Relaxed structures from a DFT study of In on Ga's site at the Ga core of the 90° Shockley partial in GaP (F-43m)

They can include metastable forms and reference structures, such as a clean host or a free molecule. Learned potentials proposed many of the starting structures, and made any amorphous part.

The defect in the dipole's cell (Ga287InP288), relaxed in r2SCAN:
576
Lattice="18.8726 -18.9398 0.0166 21.1277 18.9398 -0.0294 0 0 15.4207" pbc="T T T"
P 15.072 -13.011 0.01
Ga 17.306 -12.221 0.011
P 10.559 -9.855 0.02
P 17.278 -9.856 0.008
Ga 19.509 -9.071 0.006
P 19.547 -6.706 0.007
P 26.159 -6.717 0.002
Ga 28.374 -5.959 0.021
Ga 8.263 -5.877 0.015
Ga 15.104 -5.903 0.001
Ga 21.775 -5.915 0.003
P 28.438 -3.591 0.016
P 34.831 -3.644 -0.008
P 8.173 -3.519 0.011
P 21.899 -3.549 0.001
Ga 3.655 -2.752 0.012
Ga 17.499 -2.756 0.001
P 17.838 -0.407 0.001
Ga 1.048 0.4 0.013
Ga 7.589 0.391 0.042
P 34.078 2.717 0.003
P 20.343 2.761 -0.003
Ga 22.58 3.564 -0.005
Ga 36.305 3.566 -0.013
P 16.074 5.947 0.006
P 22.685 5.925 -0.001
P 29.432 5.868 0.034
Ga 18.28 6.721 -0.002
Ga 24.924 6.707 0.003
Ga 31.677 6.693 0
P 18.298 9.076 0.003
P 24.956 9.073 -0.001
Ga 13.877 9.816 0.025
Ga 20.506 9.869 -0.006
Ga 27.191 9.867 0.01
P 20.465 12.23 -0.01
P 27.163 12.235 -0.007
Ga 16.048 12.948 -0.007
Ga 22.679 13.023 -0.013
P 22.566 15.383 -0.023
Ga 18.123 16.152 -0.022
P 3.294 -0.399 0.065
Ga 29.416 3.48 0.089
P 13.851 12.163 0.068
Ga 30.658 -2.892 0.225
Ga 13.387 0.563 0.218
P 31.261 -0.598 0.75
Ga 11.154 0.554 1.286
P 33.327 -0.598 1.641
P 11.773 -3.43 1.786
P 10.402 2.749 1.826
P 16.32 -16.168 1.934
Ga 18.539 -15.369 1.938
P 18.427 -13.012 1.935
P 25.039 -12.982 1.912
Ga 13.914 -12.25 1.939
Ga 20.646 -12.224 1.933
P 13.911 -9.865 1.933
P 20.614 -9.864 1.931
P 27.217 -9.861 1.915
Ga 16.157 -9.069 1.937
Ga 22.828 -9.07 1.931
Ga 29.436 -9.136 1.929
P 29.429 -6.8 1.936
P 16.198 -6.698 1.941
P 22.858 -6.711 1.929
P 9.451 -6.629 1.938
Ga 18.445 -5.914 1.935
Ga 25.074 -5.938 1.927
Ga 11.712 -5.815 1.873
P 25.168 -3.575 1.922
P 4.824 -3.526 1.947
P 18.574 -3.549 1.939
Ga 33.749 -2.92 1.933
Ga 27.38 -2.82 1.937
Ga 14.127 -2.702 1.902
Ga 20.821 -2.748 1.925
P 27.708 -0.459 1.868
P 21.149 -0.394 1.907
Ga 23.412 0.408 1.858
Ga 37.751 0.413 1.892
P 4.065 2.764 1.919
P 17.045 2.759 1.927
P 23.703 2.761 1.911
Ga 32.837 3.438 1.932
Ga 25.98 3.527 1.919
Ga 6.235 3.609 1.886
Ga 19.259 3.556 1.928
In 12.704 3.669 1.91
P 32.793 5.841 1.919
P 19.361 5.918 1.927
P 26.056 5.9 1.925
P 12.761 6.144 1.924
Ga 8.366 6.739 1.873
Ga 15.001 6.745 1.934
Ga 21.58 6.718 1.927
P 21.614 9.081 1.925
P 28.336 9.069 1.938
Ga 17.198 9.86 1.932
Ga 23.839 9.876 1.925
P 17.153 12.21 1.932
P 23.811 12.242 1.919
Ga 19.35 13.009 1.92
Ga 26.041 13.049 1.923
P 19.234 15.367 1.906
Ga 21.427 16.172 1.903
P 21.103 18.532 1.904
Ga 9.441 -9.023 1.952
Ga 31.626 -6.055 2.04
Ga 7.059 -2.681 1.978
P 14.638 -0.387 1.977
Ga 4.446 0.408 1.976
Ga 16.836 0.394 1.952
Ga 28.311 6.679 1.965
P 14.998 9.083 1.95
P 6.733 -0.325 2.095
P 30.491 2.658 2.067
P 31.586 -3.716 2.173
Ga 29.86 0.369 2.378
P 11.326 -0.359 3.526
Ga 26.602 0.388 3.746
Ga 34.297 0.39 3.716
Ga 26.116 -9.113 3.848
P 12.815 -6.633 3.833
Ga 24.119 -2.766 3.846
Ga 10.76 -2.648 3.77
P 24.396 -0.407 3.82
P 36.592 -0.412 3.759
Ga 1.07 0.405 3.839
P 34.048 2.739 3.837
Ga 22.594 3.56 3.842
Ga 36.298 3.554 3.825
Ga 9.444 3.653 3.788
P 22.698 5.927 3.848
P 9.465 5.995 3.794
Ga 24.937 6.718 3.85
P 24.977 9.092 3.848
P 20.457 12.218 3.847
P 27.22 12.294 3.846
Ga 22.67 13.013 3.844
P 22.551 15.373 3.832
Ga 18.122 16.172 3.825
P 19.644 -16.174 3.864
Ga 21.851 -15.378 3.867
P 15.068 -13.023 3.861
P 21.744 -13.021 3.861
Ga 17.303 -12.229 3.861
Ga 23.948 -12.23 3.855
P 10.56 -9.863 3.873
P 17.279 -9.865 3.86
P 23.908 -9.877 3.856
Ga 19.51 -9.077 3.858
Ga 12.795 -9.024 3.853
P 26.117 -6.772 3.855
P 19.55 -6.714 3.857
Ga 28.335 -6.086 3.863
Ga 15.084 -5.875 3.865
Ga 21.774 -5.917 3.855
Ga 8.338 -5.768 3.872
P 28.329 -3.765 3.852
P 21.895 -3.555 3.851
P 34.838 -3.617 3.877
P 15.182 -3.506 3.875
P 8.359 -3.356 3.874
Ga 3.634 -2.762 3.864
Ga 17.473 -2.74 3.865
P 3.297 -0.404 3.86
P 17.833 -0.391 3.913
Ga 13.544 0.343 3.911
Ga 20.087 0.404 3.866
P 13.81 2.702 3.929
P 27.077 2.718 3.871
P 20.355 2.762 3.851
P 7.251 2.889 3.851
Ga 15.985 3.538 3.871
P 16.046 5.903 3.861
P 29.427 5.862 3.919
Ga 18.258 6.694 3.855
Ga 31.679 6.681 3.855
Ga 11.659 6.777 3.871
P 11.656 9.107 3.87
P 18.286 9.054 3.856
Ga 13.885 9.807 3.887
Ga 20.496 9.857 3.853
Ga 27.218 9.906 3.858
P 13.868 12.144 3.927
Ga 16.048 12.964 3.866
Ga 29.401 3.473 3.985
Ga 30.445 -2.92 4.103
Ga 7.727 0.587 4.094
P 29.878 -0.612 4.646
Ga 9.949 0.575 5.158
P 27.803 -0.602 5.513
P 33.419 -0.464 5.691
Ga 37.726 0.402 5.699
P 10.521 2.822 5.681
Ga 8.37 6.731 5.739
P 21.114 18.541 5.731
P 16.298 -16.177 5.784
Ga 18.525 -15.38 5.789
P 18.419 -13.02 5.791
P 25.035 -12.979 5.798
Ga 13.947 -12.212 5.789
Ga 20.639 -12.232 5.79
P 20.606 -9.871 5.788
P 27.218 -9.861 5.778
P 13.927 -9.841 5.778
Ga 16.17 -9.061 5.785
Ga 22.82 -9.079 5.781
Ga 29.427 -9.104 5.813
Ga 9.441 -9.027 5.8
P 29.426 -6.769 5.816
P 16.21 -6.698 5.78
P 22.846 -6.722 5.784
P 9.45 -6.634 5.798
Ga 25.062 -5.963 5.783
Ga 18.454 -5.915 5.784
Ga 11.709 -5.82 5.781
P 4.801 -3.553 5.784
P 18.585 -3.554 5.78
P 25.135 -3.608 5.782
P 11.763 -3.432 5.78
Ga 27.342 -2.911 5.762
Ga 20.829 -2.753 5.78
Ga 33.73 -2.829 5.79
Ga 7.02 -2.696 5.782
Ga 14.09 -2.697 5.834
P 21.16 -0.4 5.786
Ga 4.29 0.398 5.819
Ga 16.692 0.398 5.839
Ga 23.389 0.419 5.766
P 4.05 2.766 5.787
P 17.053 2.753 5.8
P 23.687 2.77 5.778
Ga 19.271 3.546 5.785
Ga 32.919 3.545 5.804
Ga 6.224 3.613 5.797
Ga 12.726 3.57 5.784
Ga 25.949 3.555 5.773
P 12.752 5.929 5.763
P 19.361 5.912 5.782
P 26.046 5.92 5.785
P 32.842 5.912 5.781
Ga 14.962 6.692 5.79
Ga 21.582 6.709 5.776
Ga 28.298 6.704 5.82
P 14.979 9.042 5.809
P 21.613 9.072 5.778
P 28.33 9.085 5.793
Ga 17.185 9.828 5.783
Ga 23.838 9.864 5.776
P 17.153 12.182 5.782
P 23.804 12.228 5.77
Ga 19.345 13.007 5.772
Ga 26.03 13.029 5.768
P 19.231 15.371 5.757
Ga 21.427 16.177 5.758
Ga 31.634 -6.042 5.867
P 6.48 -0.381 5.852
P 30.685 2.705 5.926
P 31.603 -3.7 5.951
P 14.403 -0.353 5.963
Ga 31.283 0.411 6.232
P 9.795 -0.373 7.368
Ga 10.403 -2.666 7.615
P 24.55 -0.406 7.632
Ga 26.853 0.393 7.583
Ga 34.533 0.375 7.571
Ga 9.491 3.624 7.624
P 19.632 -16.177 7.721
Ga 21.836 -15.378 7.725
P 15.071 -13.012 7.72
P 21.746 -13.015 7.718
Ga 17.305 -12.222 7.72
Ga 23.942 -12.188 7.712
P 10.559 -9.856 7.731
P 17.278 -9.857 7.717
P 23.919 -9.838 7.712
Ga 12.803 -9.05 7.71
Ga 19.508 -9.071 7.716
Ga 26.135 -9.073 7.704
P 12.844 -6.675 7.689
P 19.547 -6.707 7.715
P 26.158 -6.717 7.713
Ga 28.371 -5.955 7.735
Ga 8.266 -5.873 7.726
Ga 15.106 -5.91 7.714
Ga 21.774 -5.915 7.713
P 15.237 -3.554 7.713
P 28.436 -3.588 7.728
P 34.83 -3.647 7.703
P 8.176 -3.514 7.722
P 21.9 -3.549 7.71
Ga 3.654 -2.753 7.723
Ga 17.503 -2.759 7.713
Ga 24.128 -2.754 7.703
P 17.845 -0.41 7.715
P 36.736 -0.421 7.658
Ga 1.046 0.399 7.724
Ga 20.073 0.404 7.697
P 27.115 2.738 7.675
P 34.077 2.716 7.713
P 7.329 2.776 7.693
P 20.353 2.759 7.713
P 13.821 2.881 7.723
Ga 16.012 3.606 7.714
Ga 22.588 3.565 7.707
Ga 36.303 3.565 7.697
P 16.076 5.949 7.718
P 22.687 5.925 7.709
P 29.432 5.869 7.744
P 9.461 5.967 7.66
Ga 11.672 6.71 7.688
Ga 18.28 6.721 7.71
Ga 24.926 6.708 7.713
Ga 31.678 6.692 7.71
P 11.666 9.051 7.701
P 18.296 9.074 7.714
P 24.957 9.074 7.709
Ga 13.875 9.811 7.737
Ga 20.505 9.869 7.705
Ga 27.193 9.869 7.72
P 20.464 12.229 7.701
P 27.165 12.237 7.704
Ga 16.047 12.944 7.704
Ga 22.679 13.022 7.698
P 22.565 15.382 7.687
Ga 18.121 16.15 7.689
P 3.293 -0.4 7.776
Ga 7.591 0.391 7.756
Ga 29.417 3.48 7.799
P 13.85 12.159 7.779
Ga 30.657 -2.891 7.936
Ga 13.393 0.58 7.947
P 31.261 -0.598 8.461
Ga 11.165 0.582 9
P 33.327 -0.599 9.352
P 11.776 -3.429 9.497
P 10.552 2.828 9.534
P 16.316 -16.17 9.644
Ga 18.533 -15.37 9.648
P 18.425 -13.012 9.646
P 25.039 -12.982 9.623
Ga 13.914 -12.252 9.649
Ga 20.644 -12.224 9.644
P 13.911 -9.867 9.643
P 20.612 -9.863 9.641
P 27.217 -9.861 9.626
Ga 16.158 -9.074 9.648
Ga 22.825 -9.068 9.641
Ga 29.437 -9.141 9.639
P 29.429 -6.804 9.646
P 22.856 -6.71 9.64
P 9.452 -6.628 9.648
Ga 18.447 -5.917 9.646
Ga 25.072 -5.937 9.637
Ga 11.713 -5.814 9.583
P 18.578 -3.552 9.65
P 25.167 -3.573 9.633
Ga 33.749 -2.922 9.643
Ga 27.378 -2.815 9.647
Ga 14.129 -2.703 9.614
Ga 20.824 -2.75 9.636
P 27.707 -0.456 9.578
P 21.154 -0.396 9.618
Ga 23.416 0.408 9.568
Ga 37.749 0.412 9.602
P 4.066 2.763 9.63
P 17.052 2.758 9.639
P 23.711 2.76 9.621
Ga 32.837 3.438 9.642
Ga 25.986 3.528 9.629
Ga 6.237 3.61 9.598
Ga 19.265 3.556 9.639
Ga 12.716 3.668 9.611
P 32.793 5.841 9.63
P 19.364 5.918 9.638
P 26.058 5.901 9.635
P 12.762 5.996 9.636
Ga 8.367 6.738 9.584
Ga 14.978 6.714 9.645
Ga 21.582 6.718 9.637
P 21.614 9.081 9.635
P 28.336 9.07 9.648
Ga 17.186 9.843 9.643
Ga 23.84 9.876 9.635
P 17.147 12.198 9.642
P 23.811 12.241 9.629
Ga 19.344 13.002 9.63
Ga 26.04 13.048 9.634
P 19.23 15.361 9.616
Ga 21.423 16.169 9.613
P 21.1 18.529 9.614
Ga 9.441 -9.023 9.662
P 16.201 -6.704 9.652
P 4.823 -3.528 9.657
Ga 7.057 -2.682 9.688
P 14.644 -0.389 9.69
Ga 4.444 0.407 9.687
Ga 16.84 0.393 9.664
Ga 28.312 6.68 9.675
P 14.984 9.058 9.661
Ga 31.625 -6.057 9.75
P 6.73 -0.328 9.805
P 30.49 2.659 9.777
P 31.585 -3.717 9.883
Ga 29.86 0.37 10.088
P 11.318 -0.352 11.227
Ga 34.297 0.389 11.426
P 12.817 -6.635 11.542
Ga 10.759 -2.644 11.477
P 24.398 -0.407 11.532
P 36.592 -0.414 11.47
Ga 1.067 0.403 11.548
Ga 26.603 0.389 11.458
P 34.047 2.738 11.548
P 13.749 2.758 11.508
P 7.276 2.887 11.545
Ga 36.296 3.553 11.536
Ga 9.475 3.653 11.479
P 9.465 5.994 11.505
P 22.549 15.371 11.543
Ga 18.121 16.17 11.536
P 19.64 -16.176 11.572
Ga 21.844 -15.378 11.572
P 15.067 -13.023 11.572
P 21.742 -13.021 11.57
Ga 17.303 -12.23 11.572
Ga 23.946 -12.228 11.563
P 10.56 -9.864 11.583
P 17.279 -9.867 11.572
P 23.906 -9.875 11.565
Ga 19.509 -9.077 11.57
Ga 26.114 -9.113 11.557
Ga 12.795 -9.026 11.563
P 26.116 -6.772 11.564
P 19.55 -6.715 11.569
Ga 28.333 -6.082 11.568
Ga 15.086 -5.881 11.574
Ga 21.773 -5.917 11.566
Ga 8.338 -5.768 11.582
P 28.328 -3.762 11.56
P 21.896 -3.555 11.563
P 34.837 -3.62 11.587
P 15.188 -3.514 11.58
P 8.359 -3.356 11.583
Ga 3.632 -2.764 11.573
Ga 24.12 -2.765 11.557
Ga 17.477 -2.743 11.574
P 3.294 -0.406 11.569
P 17.837 -0.395 11.623
Ga 13.53 0.378 11.596
Ga 20.091 0.402 11.575
P 27.079 2.719 11.583
P 20.366 2.76 11.556
Ga 15.957 3.542 11.559
Ga 22.602 3.56 11.551
P 16.046 5.904 11.57
P 22.7 5.927 11.558
P 29.427 5.862 11.629
Ga 11.669 6.745 11.559
Ga 18.258 6.693 11.564
Ga 24.939 6.718 11.56
Ga 31.679 6.681 11.566
P 11.662 9.081 11.566
P 18.284 9.052 11.566
P 24.978 9.092 11.559
Ga 13.883 9.802 11.596
Ga 20.494 9.855 11.563
Ga 27.218 9.906 11.568
P 13.867 12.139 11.636
P 20.455 12.217 11.557
P 27.22 12.293 11.556
Ga 16.047 12.96 11.576
Ga 22.669 13.012 11.554
Ga 29.402 3.473 11.696
Ga 30.444 -2.92 11.812
Ga 7.724 0.58 11.804
P 29.878 -0.611 12.357
Ga 9.945 0.572 12.865
P 27.804 -0.602 13.224
P 33.419 -0.464 13.401
Ga 37.726 0.402 13.409
P 10.518 2.819 13.389
Ga 12.722 3.572 13.426
Ga 8.37 6.73 13.448
P 21.114 18.541 13.442
P 16.298 -16.177 13.495
Ga 18.525 -15.381 13.499
P 18.418 -13.02 13.502
P 25.035 -12.98 13.503
Ga 13.947 -12.212 13.5
Ga 20.639 -12.232 13.5
P 20.606 -9.871 13.499
P 27.218 -9.862 13.485
P 13.927 -9.841 13.489
Ga 16.17 -9.061 13.497
Ga 22.82 -9.079 13.492
Ga 29.427 -9.103 13.503
Ga 9.441 -9.028 13.51
P 29.425 -6.769 13.516
P 16.21 -6.698 13.491
P 22.846 -6.722 13.495
P 9.45 -6.634 13.507
Ga 25.062 -5.963 13.493
Ga 18.454 -5.915 13.495
Ga 11.709 -5.821 13.488
P 4.799 -3.554 13.493
P 18.585 -3.555 13.491
P 25.135 -3.608 13.493
P 11.764 -3.433 13.483
Ga 27.342 -2.91 13.472
Ga 20.83 -2.753 13.491
Ga 33.731 -2.829 13.499
Ga 7.019 -2.698 13.491
Ga 14.09 -2.693 13.525
P 21.16 -0.4 13.498
Ga 4.288 0.398 13.527
Ga 16.688 0.399 13.541
Ga 23.389 0.419 13.478
P 4.048 2.765 13.486
P 17.052 2.752 13.478
P 23.687 2.77 13.49
Ga 19.27 3.546 13.477
Ga 32.92 3.546 13.515
Ga 6.222 3.611 13.485
Ga 25.949 3.555 13.485
P 12.751 5.931 13.473
P 19.36 5.911 13.49
P 26.046 5.92 13.496
P 32.842 5.912 13.491
Ga 14.961 6.692 13.498
Ga 21.581 6.708 13.486
Ga 28.298 6.704 13.531
P 14.978 9.042 13.519
P 21.612 9.072 13.487
P 28.33 9.084 13.503
Ga 17.185 9.828 13.494
Ga 23.838 9.863 13.486
P 17.153 12.182 13.492
P 23.803 12.227 13.479
Ga 19.345 13.007 13.483
Ga 26.029 13.028 13.478
P 19.231 15.371 13.468
Ga 21.426 16.177 13.469
Ga 31.634 -6.042 13.575
P 6.476 -0.384 13.561
P 14.395 -0.347 13.644
P 30.685 2.706 13.638
P 31.603 -3.7 13.66
Ga 31.283 0.411 13.942
P 9.787 -0.391 15.065
Ga 10.401 -2.678 15.319
P 24.55 -0.406 15.343
Ga 26.853 0.392 15.294
Ga 34.533 0.375 15.282
P 13.873 2.831 15.303
Ga 9.46 3.62 15.319
P 19.635 -16.176 15.429
Ga 21.841 -15.378 15.431
P 21.747 -13.015 15.428
Ga 23.944 -12.191 15.42
P 23.921 -9.84 15.421
Ga 26.137 -9.073 15.412
Ga 12.803 -9.049 15.42
P 12.843 -6.673 15.398
P 15.231 -3.544 15.416
Ga 24.129 -2.754 15.415
P 36.737 -0.42 15.369
Ga 20.068 0.405 15.406
P 27.114 2.738 15.387
P 7.302 2.774 15.386
Ga 16.036 3.602 15.402
P 9.461 5.965 15.37
Ga 11.66 6.744 15.378
P 11.66 9.077 15.398
